Calculated properties

At the r2SCAN level, a complex of a boron substitutional on gallium and hydrogen at an interstitial site (B_Ga–H_i) in zinc-blende GaAs (charge state -1) shows a net Bader charge of one arsenic atom located 5.3 Å from the centre of the defect of -0.67 e.